Simulation summary

Within RPBE//rev-vdW-DF2, CHCHCCHCH adsorbed on Al-terminated NiAl(100) (remark: the same calculation in rev-vdW-DF2 missed its lab check) is found to have a formation energy (against CH4(g) and H2(g)) of 5.15 eV.

an O vacancy with added 2 H near the interface of monoclinic HfO2(001) on amorphous SiO2 (0.2 Å into the monoclinic HfO2 from interface 1) was studied in HSE06 (remark: one site in one model; this method missed its lab check), where its transition level above valence band of monoclinic HfO2 (0/-2) equals 5.07 eV.

The strontium–copper complex (Sr_Hf–Cuᵢ) in baddeleyite-type HfO₂ (charge 0, spin 1/2, about C1 symmetry, nucleus: Sr with 7 O at 2.27 to 2.48 Å, part of the defect, 3.04 Å from the atom with the most spin) was studied in HSE06 (remark: the isotropic part lacks core polarization), where its isotropic ⁸⁷Sr hyperfine coupling a equals 0.68 MHz and its axial ⁸⁷Sr hyperfine coupling b (A∥ = a + 2b) equals 0.03 MHz.

Substitutional molybdenum on the aluminum site (Mo_Al) in wurtzite AlN (#186) (net spin 4 μB at charge -1 and 5 μB at charge -2) was studied in HISS + one-dimensional multiphonon theory with HSE06 coupling (remark: such values missed their lab check badly, and real capture can be far faster), where its direct multiphonon capture cross-section at 300 K (electron capture at charge -1) equals 2.5e-17 cm².

A C atom (bonded to 3 H and C; one of 4 alike) of intact adsorbed SiH2(NEt2)2 on bare Cu(111) (coverage 0.67 per nm²) was studied in r2SCAN ΔSCF on r2SCAN+rVV10 geometries (remark: not checked against measurements; the hole is probably overscreened in this small cell; a charge-transfer final state, so the main line may lie higher), where its core-level C 1s binding-energy shift (relative to C bonded to 3 H and C in gaseous SiH2(NEt2)2, after adding the adsorbate-free surface's work function) equals 0.00 eV and its final-state (screening) part of the C 1s shift (relative to C bonded to 3 H and C in gaseous SiH2(NEt2)2, after adding the adsorbate-free surface's work function) equals -1.21 eV.

an O vacancy plus added NH near the interface between amorphous ZrO₂ and the amorphous Al₂O₃ beneath it (0.1 Å into the amorphous Al2O3 from interface 1) was studied in HISS (remark: one site in one model; not checked against measurements), where its binding energy (positive if bound) relative to a free NH radical (charge +1 before and after) equals 4.48 eV, its binding energy (positive if bound) relative to a free NH radical (charge 0 before and after) equals 7.08 eV and its binding energy (positive if bound) relative to a free NH radical (Fermi level at the CBM of amorphous ZrO2) equals 6.50 eV.

a shorted metal-ferroelectric-metal structure of Pca2_1 HfO₂(001) with W(110) as top and bottom electrodes (8 cation planes thick, bcc W strained to fit the film, abrupt single-domain model, polarization counted from cubic fluorite, with 1/2 O added for each outermost cation at its top interface, at the top electrode) was studied in PBEsol with a finer k-mesh on r2SCAN+rVV10 geometries (remark: the same calculation in r2SCAN+rVV10 missed its lab check; includes any change in the interface's bonding), where its change in the electron barrier on polarization switching (pointing away from the electrode minus toward it) equals -0.18 eV.

Within RPBE on rescaled rev-vdW-DF2 geometries, inward hopping of F at the Si termination of tetragonal MoSi₂(112) (the most weakly bound atom of an adsorbed layer of 4.8 F atoms/nm² (4 per cell), with the others left on the surface, from its most stable site up to 2.15 Å deep to that 2.15 to 4.3 Å deep) (remark: not checked against measurements; a host atom moved far off its site; not the effective barrier, as the route passes a lower minimum that would trap the atom) is found to have an energy of the saddle point relative to the starting site (without zero-point energy) of 3.03 eV.

H₃PO₄ attack on a SiF₃-OSiH₃ cluster representing SiO₂ with Si–O bond rupture in aqueous medium (4 further explicit waters, etchant at 1 mol/L, associative path) was studied in r2SCAN-D4/SMD//B3LYP-D4 (remark: this method missed its lab check), where its Gibbs energy barrier at 25 °C (largest rise from the reactants or any minimum reached first) equals 42.1 kJ/mol and its log10 of the Eyring rate per bond in s⁻¹ (25 °C, 1 mol/L of etchant) equals 5.4.

Within r²SCAN, an oxygen vacancy defect (Vac_O) in θ-Al₂O₃ (on the O site with 3 Al neighbours at a mean 1.79 Å, net spin 1 μB at charge +1 and 0 μB at charge 0, in a metastable form at charge +1) (remark: one charge is never the lowest (negative U); this method missed its lab check) is found to have a transition level above valence band (+1/0) of 1.94 eV and a transition level below conduction band (+1/0) of 3.63 eV.

Within r²SCAN, the boron–vacancy complex (B_C–Vac_C) in cubic diamond (C) (net spin 0 μB at charge +1 and 1 μB at charge 0) (remark: such values missed their lab check) is found to have a relaxation energy (charge +1, from the geometry of charge 0) of 0.10 eV, a Huang Rhys factor (charge +1, from the geometry of charge 0) of 1.2, an effective phonon energy (charge +1, along the +1/0 configuration coordinate) of 86 meV, a relaxation energy (charge 0, from the geometry of charge +1) of 0.10 eV, a Huang Rhys factor (charge 0, from the geometry of charge +1) of 1.2 and an effective phonon energy (charge 0, along the +1/0 configuration coordinate) of 87 meV.

Within HSE06, a V_O–F complex near the Si(001)/Si₄O₅N₂ interface (4.7 Å into the amorphous Si4O5N2 from interface 1) (remark: one site in one model; its depth differs with its charge; not checked against measurements) is found to have a binding energy (positive if bound) relative to a free F atom (charge 0 before and after) of 5.71 eV and a binding energy (positive if bound) relative to a free F atom (Fermi level at the CBM of Si) of 5.71 eV.

Within HSE06 on r2SCAN geometries, an O vacancy holding one H (charge 0; as H on metal; the missing O was bonded to 1 In and 2 Ga; nearest metals Ga at 1.8 Å, In at 2.1 Å, Ga at 2.8 Å, In at 3.5 Å and Ga at 3.7 Å) in amorphous In-Ga oxide (In:Ga = 1:1) (remark: not checked against measurements; a learned potential made the glass; it may ionize in a larger cell; this form is never the stable one in HSE06) is found to have a standard deviation of the whole ESR pattern from In, Ga and H hyperfine splittings of 145.8 mT, a standard deviation of the whole ESR pattern from In, Ga and H hyperfine splittings (without the nucleus that adds most) of 15.9 mT and a participation ratio of the spin (as a share of a cell of about 180 atoms) of 0.020.

polar o-HfO₂ with 6.25% of the cations replaced by Y, placed by filling adjacent cation planes normal to its b axis in turn, and 1.56% of the O sites vacant for compensation (stress-free, Hf30Y2O63 cell, single domain, axis 1 the long one and 3 along the polarization as counted from fluorite) was studied in LDA (remark: not checked against measurements), where its elastic constant C11 equals 408 GPa, its elastic constant C22 equals 396 GPa, its elastic constant C33 equals 383 GPa, its elastic constant C23 equals 132 GPa, its elastic constant C13 equals 129 GPa and its elastic constant C12 equals 164 GPa.

Within PBEsol ΔSCF on r2SCAN+rVV10 geometries, an O atom (in C6H17HfN2O; bonded to H and Hf; accepting 2 H bonds from O) of the adsorbed product of the step O-Hf(NEtMe)3* + H2O → O-Hf(NEtMe)2(OH)* + HNEtMe (earlier: Hf(NEtMe)4 binds at O-H and loses NEtMe as HNEtMe) on a-Ta₂O₅ functionalized with OH at 4.7 groups/nm² (coverage 0.79 per nm²) (remark: not checked against measurements; one small patch, and a learned potential made the glass; the surface is metastable, as it has a lower form; the product may have lower forms) is found to have a core-level O 1s binding-energy shift (relative to O bonded to 2 H in gaseous H2O) of -3.70 eV.

TiI₄* dissociation to TiI₃* + I* on the (111) face of Si-terminated C54 TiSi₂ carrying 5.9 I per nm² (1.36 nm² cell) was studied in RPBE//rev-vdW-DF2 (remark: the layer has a lower arrangement that the search missed; the surface itself rearranges; only an estimate, as no saddle converged), where its energy of the transition state relative to the gas-phase reactant equals 4.86 eV.

An O atom (bonded to 3 Al at 1.75 to 1.84 Å; 1.7 Å from the defect's centre; 2.2 Å into the amorphous Al2O3 from the interface) at an O vacancy (charge +2; 1.7 Å into the amorphous Al2O3 from the interface) in a stack of Al2O3 on cation-terminated In0.5Ga0.5As(001) was studied in PBEsol ΔSCF on HSE06 geometries (remark: atoms' shifts narrowly missed their lab check; one small model of the interface; the alloy is an ordered stand-in), where its core-level O 1s binding-energy shift (relative to the same atom without the defect) equals 2.68 eV, its initial-state part of the O 1s shift (relative to the same atom without the defect) equals 2.31 eV and its final-state (screening) part of the O 1s shift (relative to the same atom without the defect) equals 0.37 eV.

Within r²SCAN, dissolved Os in Ni2Al3 (P-3m1) (rich limits set by the pure elements or spontaneous vacancies, ignoring other compounds) (remark: this method missed its lab check; this route is in doubt) is found to have an equilibrium activation energy of diffusion by Al vacancies, from its most stable site (Ni-rich) of 3.75 eV and an equilibrium activation energy of diffusion by Al vacancies, from its most stable site (Al-rich) of 7.48 eV.

lithium in place of an tantalum atom in amorphous Ni₅₀Ta₅₀ (mean over sites) was studied in PBEsol on r2SCAN geometries (remark: not checked against measurements; a learned potential made the glass; only 2 sites gave a value), where its substitution energy (against bulk Li and bulk Ta) equals 0.63 eV.

Within RPBE on rescaled r2SCAN geometries, B trapped at a vacancy of C in Ta2AlC (P63/mmc) (B next to 6 Ta, including the vacancy's formation, B taken from B2H6 with release of H2, removed C referred to the pure element) (remark: not checked against measurements) is found to have a solution energy (without zero-point energy) of 0.27 eV and a solution energy (with zero-point energy from r2SCAN) of -0.02 eV.

Sc substitutional at the S site of freestanding single-layer 2H-MoS₂ was studied in HSE06 (remark: such sites, shapes and spins missed their lab check), where its distance from the Sc atom to its nearest neighbour, Mo (charge -1) equals 2.74 Å and its Bader charge of the Sc atom (charge -1) equals 1.45 e.

The oxygen–silicon complex (O_P–Si_Ga) in 3C-GaP (charge -1, spin 1/2, about C1 symmetry, nucleus: P with 4 Ga at 2.35 to 2.57 Å, 2.57 Å from the atom with the most spin) was studied in PBEsol on HSE06 geometries (remark: this charge is never the stable one; the isotropic part lacks core polarization; in a test radical the isotropic part was over 25% off the all-electron value), where its isotropic ³¹P hyperfine coupling a equals 195 MHz and its axial ³¹P hyperfine coupling b (A∥ = a + 2b) equals 4.31 MHz.

Within RPBE on rescaled r2SCAN geometries, the V_Ir–Ar complex in IrAl intermetallic (#221) (remark: not checked against measurements; the real crystal is probably full of vacancies, unlike this ideal one; the small cell strains the interstitial, raising its energy) is found to have a log10 of the vacancies per host atom needed to trap half of the Ar (100 °C) of -88.6, a log10 of the vacancies per host atom needed to trap half of the Ar (400 °C) of -49.0 and a log10 of the vacancies per host atom needed to trap half of the Ar (800 °C) of -30.7.

the reaction Cu(P(CH3)3)(acac)* → Cu(P(CH3)3)* + acac* on Al-terminated θ-CuAl2(001) precovered with 8.2 O per nm² (1.83 nm² cell, acac: acetylacetonate) was studied in harmonic transition-state theory on RPBE//rev-vdW-DF2 (remark: the layer has a lower arrangement that the search missed; the saddle has no imaginary mode on a rigid slab; the surface itself rearranges; counts from the reactant's rearranged layer; the search may have missed a lower arrangement of the layer; any barrier to entering the layer is left out; the saddle is mainly another motion than the bond's breaking), where its log10 of the reaction probability per collision from the gas (300 °C, if the layer doesn't block it) equals -0.3.

rock salt Al0.75Sc0.25N with P on 2.08% of the anion sites (stress-free, one quasi-random Al36Sc12PN47 cell) was studied in HSE06 on r2SCAN+rVV10 geometries (remark: not checked against measurements), where its highest filled level relative to the wurtzite phase's (aligned at the anions) equals 0.78 eV and its lowest empty level relative to the wurtzite phase's (aligned at the anions) equals -0.53 eV.

Within HSE06 ΔSCF on r2SCAN+rVV10 geometries, a Cl atom (bonded to Al, and to Zr of the surface; accepting an H bond from O) of intact adsorbed AlMe2Cl on surface-hydroxylated m-ZrO₂(1̄11) (4.5 OH_br/nm²) (coverage 0.75 per nm²) (remark: not checked against measurements; partly dissociated, with a bond stretched by over 18%; a bond of the surface opens) is found to have a core-level Cl 2p3/2 binding-energy shift (relative to Cl bonded to Al in gaseous AlMe2Cl) of -2.64 eV.

Within r2SCAN+rVV10, the band of the symmetric Hf-N stretch of NH2 bonded to Hf (one mode per cell) at the reacting site after the step N-Hf(NH2)(NEtMe)2* + NH3 → N-Hf(NH2)2(NEtMe)* + HNEtMe (earlier: Hf(NEtMe)4 binds at N-H and loses NEtMe as HNEtMe, then NH3 replaces the grafted group's NEtMe with NH2, releasing HNEtMe) on β-phase Si₃N₄ (0001) surface with areal densities of 6.0 NH₂/nm² and 6.0 NH/nm² (1.5 nm² cell) (remark: the product may have lower forms; less sure, as it couples to atoms that were held) is found to have a share of the named motion in the band of 79 %.

A Zn atom (bonded to 4 O at 1.97 to 2.04 Å) in amorphous phase of In-Ga-Zn-O with 3:2:1 cation stoichiometry (defect-free, quenched sample 8) was studied in LAK on r2SCAN geometries (remark: such values missed their lab check; a learned potential made the glass), where its quadrupole coupling C_Q of ⁶⁷Zn equals -19.6 MHz.

lanthanum-doped ZrO₂, antipolar orthorhombic phase (Pbca), 6.25% of cation sites doped, 1.56% of oxygen sites vacant as compensation (clamped to the polar phase's (111) plane at +3% biaxial strain, in its own lowest orientation, one quasi-random Zr30La2O63 cell) was studied in PBEsol (remark: not checked against measurements), where its shortest edge of the pseudocubic cell equals 5.147 Å, its middle edge of the pseudocubic cell equals 5.152 Å and its longest edge of the pseudocubic cell equals 5.325 Å.

Within LAK on r2SCAN geometries, a Zn atom (bonded to 4 O; 3.46 Å from the defect) at an O vacancy (charge 0; the missing O was bonded to 3 Ga; nearest metals Ga at 1.5 Å, Ga at 1.6 Å, Ga at 2.6 Å, Ga at 3.5 Å and Zn at 3.5 Å) in amorphous In-Ga-Zn oxide (In:Ga:Zn = 1:4:1) (remark: such values missed their lab check; a learned potential made the glass) is found to have a quadrupole coupling C_Q of ⁶⁷Zn of 38.7 MHz.

A Cl atom (bonded to Hf) of intact adsorbed HfCl4 on adsorbate-free Pt (111) facet (coverage 0.94 per nm²) was studied in PBEsol ΔSCF on r2SCAN+rVV10 geometries (remark: not checked against measurements; a charge-transfer final state, so the main line may lie higher), where its core-level Cl 2p3/2 binding-energy shift (relative to Cl bonded to Hf in gaseous HfCl4, after adding the adsorbate-free surface's work function) equals -2.22 eV.

Within rev-vdW-DF2, the reaction NiCl₂* + H* → NiCl* + HCl* on Ni/Si-terminated NiSi(010) (axes b < a < c) (remark: the surface itself rearranges) is found to have a Ni-Cl distance in the transition state (breaking bond) of 3.84 Å, a Cl-H distance in the transition state (forming bond) of 1.53 Å, a magnitude of the transition state's imaginary frequency (rigid slab) of 203 cm-1, a net Bader charge on the adsorbate in the transition state of -1.08 e and a zero-point correction to the forward barrier of -0.10 eV.